Relaxed structures from a DFT study of C on Si's site next to interstitial H in SiGe (F-43m); an ordered alloy

They can include metastable forms, forms that only their symmetry keeps from distorting, and reference structures, such as a clean host or a free molecule. Many lattices were held, and may come from another functional. Learned potentials proposed many of the starting structures, and made any amorphous part.

A supercell with the defect (1 C, 32 Ge, 1 H and 31 Si atoms, net moment 1 μB), relaxed in r2SCAN:
65
Lattice="-0.0001 0 -11.0936 11.0935 0 0.0001 0 -11.0935 0" pbc="T T T"
Ge 5.582 -11.071 -11.068
Ge 2.802 -8.285 -11.064
Si 1.386 -4.071 -9.768
Si 9.798 -1.386 -9.766
Si 1.431 -9.696 -9.697
Si 6.966 -9.691 -9.692
Si 4.177 -6.894 -9.689
Si 9.719 -6.93 -9.712
Si 6.938 -4.145 -9.714
Si 4.164 -1.345 -9.702
Ge 2.798 -11.072 -8.285
Ge -0.001 -8.342 -8.336
Ge 5.556 -8.311 -8.311
Ge 8.318 -5.55 -8.331
Ge 2.763 -5.503 -8.343
Ge 0.005 -2.772 -8.31
Ge 5.528 -2.773 -8.338
Ge 8.362 -0.013 -8.348
Si 1.387 -6.956 -6.964
Si 6.905 -1.378 -6.961
Si 4.175 -9.691 -6.9
Si 9.717 -9.72 -6.93
Si 6.938 -6.93 -6.928
Si 9.701 -4.164 -6.944
Si 4.152 -4.145 -6.928
Si 1.394 -1.381 -6.926
Ge 8.316 -8.338 -5.55
Ge 11.077 -5.592 -5.588
Ge 8.278 -2.782 -5.589
Ge 2.766 -8.341 -5.506
Ge 5.535 -5.55 -5.549
Ge 2.768 -2.765 -5.523
Ge 0.012 -0.007 -5.528
Ge 5.518 -0.013 -5.505
Si 9.701 -6.951 -4.165
Si 1.382 -4.224 -4.214
Si 6.922 -4.164 -4.166
Si 9.655 -1.39 -4.211
Si 1.396 -9.761 -4.079
Si 6.936 -9.72 -4.149
Si 4.154 -6.93 -4.147
Si 4.101 -1.386 -4.069
Ge 10.869 -3.015 -2.998
Ge 0.004 -8.319 -2.769
Ge 5.531 -8.342 -2.774
Ge 8.278 -5.592 -2.789
Ge 2.77 -5.535 -2.76
Ge 5.556 -2.772 -2.768
Ge 8.338 -0.006 -2.761
Ge 2.71 -0.066 -2.536
H 0.984 -1.767 -1.789
Si 9.787 -9.761 -1.377
Si 6.903 -6.956 -1.386
Si 1.394 -6.932 -1.379
Si 9.653 -4.224 -1.391
Si 4.098 -4.071 -1.387
Si 6.94 -1.381 -1.379
Si 4.17 -9.696 -1.342
C 1.625 -1.126 -1.148
Ge 2.696 -2.538 -0.077
Ge 0.237 -0.065 -0.063
Ge 8.36 -8.341 -0.007
Ge 0.013 -5.535 -0.003
Ge 5.523 -5.503 -0.01
Ge 8.343 -2.765 -0.005

A supercell with the defect (1 C, 32 Ge, 1 H and 31 Si atoms, net moment 1 μB), relaxed in HSE06:
65
Lattice="-0.0001 0 -11.0936 11.0935 0 0.0001 0 -11.0935 0" pbc="T T T"
Ge 5.583 -11.072 -11.068
Ge 2.803 -8.283 -11.063
Si 1.388 -4.067 -9.77
Si 9.801 -1.382 -9.768
Si 1.433 -9.697 -9.699
Si 6.967 -9.69 -9.691
Si 4.178 -6.892 -9.688
Si 9.72 -6.928 -9.712
Si 6.94 -4.144 -9.714
Si 4.164 -1.344 -9.703
Ge 2.799 -11.072 -8.283
Ge -0.001 -8.344 -8.337
Ge 5.556 -8.312 -8.31
Ge 2.764 -5.501 -8.342
Ge 8.319 -5.55 -8.33
Ge 0.005 -2.773 -8.311
Ge 5.528 -2.773 -8.339
Ge 8.364 -0.012 -8.347
Si 1.39 -6.96 -6.967
Si 6.903 -1.377 -6.963
Si 4.175 -9.69 -6.899
Si 9.718 -9.718 -6.929
Si 6.938 -6.929 -6.929
Si 9.701 -4.163 -6.943
Si 4.153 -4.143 -6.927
Si 1.393 -1.382 -6.927
Ge 11.08 -5.596 -5.592
Ge 8.276 -2.78 -5.59
Ge 2.767 -8.341 -5.504
Ge 8.318 -8.337 -5.549
Ge 5.537 -5.55 -5.548
Ge 2.769 -2.764 -5.522
Ge 0.014 -0.006 -5.527
Ge 5.519 -0.012 -5.503
Si 9.702 -6.949 -4.165
Si 1.384 -4.228 -4.22
Si 6.923 -4.163 -4.165
Si 9.651 -1.387 -4.216
Si 1.398 -9.763 -4.076
Si 6.937 -9.718 -4.149
Si 4.155 -6.928 -4.146
Si 4.099 -1.382 -4.065
Ge 10.851 -3.034 -3.016
Ge 0.004 -8.319 -2.769
Ge 5.529 -8.344 -2.774
Ge 8.274 -5.596 -2.787
Ge 2.771 -5.534 -2.758
Ge 5.555 -2.773 -2.768
Ge 8.339 -0.006 -2.759
Ge 2.705 -0.069 -2.526
H 0.984 -1.766 -1.789
Si 9.79 -9.763 -1.374
Si 6.899 -6.96 -1.383
Si 1.393 -6.932 -1.38
Si 9.647 -4.229 -1.389
Si 4.096 -4.067 -1.385
Si 6.94 -1.382 -1.38
Si 4.168 -9.697 -1.34
C 1.623 -1.128 -1.15
Ge 2.692 -2.53 -0.081
Ge 0.247 -0.069 -0.067
Ge 8.362 -8.341 -0.005
Ge 0.015 -5.534 -0.002
Ge 5.524 -5.501 -0.009
Ge 8.344 -2.764 -0.004

A supercell with the defect (1 C, 32 Ge, 1 H and 31 Si atoms, net moment 1 μB), relaxed in PBEsol:
65
Lattice="-0.0001 0 -11.0936 11.0935 0 0.0001 0 -11.0935 0" pbc="T T T"
Ge 5.584 -11.072 -11.068
Ge 2.805 -8.283 -11.061
Si 1.39 -4.065 -9.771
Si 9.804 -1.381 -9.768
Si 1.432 -9.7 -9.701
Si 6.968 -9.689 -9.691
Si 4.18 -6.889 -9.686
Si 9.72 -6.928 -9.71
Si 6.941 -4.143 -9.712
Si 4.16 -1.343 -9.706
Ge 2.798 -11.072 -8.282
Ge 5.556 -8.312 -8.311
Ge 11.092 -8.346 -8.338
Ge 2.764 -5.499 -8.343
Ge 8.319 -5.549 -8.329
Ge 0.006 -2.773 -8.31
Ge 5.525 -2.772 -8.341
Ge 8.365 -0.012 -8.35
Si 1.388 -6.958 -6.968
Si 6.902 -1.373 -6.965
Si 4.175 -9.689 -6.899
Si 9.717 -9.719 -6.929
Si 6.938 -6.929 -6.928
Si 9.703 -4.162 -6.941
Si 4.154 -4.143 -6.926
Si 1.394 -1.382 -6.926
Ge 11.079 -5.594 -5.589
Ge 8.276 -2.779 -5.59
Ge 2.767 -8.339 -5.504
Ge 8.317 -8.336 -5.549
Ge 5.538 -5.549 -5.547
Ge 2.772 -2.762 -5.521
Ge 0.015 -0.002 -5.529
Ge 5.516 -0.012 -5.502
Si 9.704 -6.949 -4.162
Si 1.389 -4.228 -4.214
Si 6.925 -4.163 -4.164
Si 9.653 -1.382 -4.213
Si 1.403 -9.763 -4.077
Si 6.937 -9.719 -4.15
Si 4.156 -6.928 -4.146
Si 4.099 -1.381 -4.062
Ge 10.853 -3.033 -3.013
Ge 0.005 -8.321 -2.768
Ge 5.528 -8.346 -2.774
Ge 8.277 -5.594 -2.788
Ge 2.774 -5.536 -2.755
Ge 5.557 -2.773 -2.767
Ge 8.338 -0.002 -2.757
Ge 2.703 -0.074 -2.527
H 0.964 -1.787 -1.809
Si 9.79 -9.763 -1.37
Si 6.898 -6.958 -1.384
Si 1.394 -6.935 -1.379
Si 9.652 -4.228 -1.384
Si 4.095 -4.065 -1.383
Si 6.941 -1.382 -1.379
Si 4.166 -9.7 -1.341
C 1.612 -1.136 -1.161
Ge 2.687 -2.53 -0.086
Ge 0.246 -0.074 -0.07
Ge 8.362 -8.339 -0.006
Ge 0.018 -5.537 0.001
Ge 5.524 -5.499 -0.009
Ge 8.346 -2.762 -0.001

A supercell with the defect (1 C, 32 Ge, 1 H and 31 Si atoms, net moment 1 μB), relaxed in RPBE:
65
Lattice="-0.0001 0 -11.0936 11.0935 0 0.0001 0 -11.0935 0" pbc="T T T"
Ge 5.583 -11.073 -11.069
Ge 2.804 -8.283 -11.062
Si 1.391 -4.069 -9.769
Si 9.8 -1.38 -9.766
Si 1.431 -9.699 -9.699
Si 6.967 -9.69 -9.691
Si 4.18 -6.89 -9.687
Si 9.72 -6.928 -9.711
Si 6.941 -4.144 -9.713
Si 4.161 -1.346 -9.705
Ge 2.798 -11.073 -8.284
Ge 5.555 -8.312 -8.311
Ge 11.091 -8.345 -8.337
Ge 2.763 -5.5 -8.342
Ge 8.319 -5.549 -8.329
Ge 0.005 -2.773 -8.311
Ge 5.526 -2.773 -8.34
Ge 8.364 -0.012 -8.348
Si 1.39 -6.959 -6.968
Si 6.902 -1.373 -6.965
Si 4.175 -9.69 -6.899
Si 9.717 -9.719 -6.928
Si 6.938 -6.93 -6.928
Si 9.702 -4.163 -6.94
Si 4.154 -4.144 -6.925
Si 1.393 -1.382 -6.927
Ge 11.081 -5.594 -5.589
Ge 8.277 -2.777 -5.59
Ge 2.767 -8.338 -5.505
Ge 8.318 -8.335 -5.549
Ge 5.538 -5.549 -5.547
Ge 2.772 -2.761 -5.522
Ge 0.016 -0.003 -5.529
Ge 5.518 -0.012 -5.503
Si 9.704 -6.948 -4.163
Si 1.389 -4.227 -4.215
Si 6.926 -4.163 -4.164
Si 9.654 -1.382 -4.212
Si 1.403 -9.761 -4.079
Si 6.938 -9.719 -4.149
Si 4.156 -6.927 -4.146
Si 4.1 -1.38 -4.066
Ge 10.857 -3.029 -3.009
Ge 0.004 -8.321 -2.769
Ge 5.529 -8.345 -2.775
Ge 8.277 -5.594 -2.785
Ge 2.773 -5.536 -2.755
Ge 5.556 -2.773 -2.768
Ge 8.338 -0.002 -2.757
Ge 2.706 -0.07 -2.536
H 0.966 -1.784 -1.806
Si 9.788 -9.761 -1.37
Si 6.899 -6.959 -1.383
Si 1.394 -6.935 -1.379
Si 9.652 -4.227 -1.384
Si 4.098 -4.069 -1.382
Si 6.94 -1.382 -1.38
Si 4.167 -9.699 -1.342
C 1.61 -1.14 -1.162
Ge 2.691 -2.54 -0.082
Ge 0.237 -0.069 -0.067
Ge 8.361 -8.339 -0.006
Ge 0.018 -5.536 0
Ge 5.525 -5.5 -0.01
Ge 8.345 -2.761 -0.001
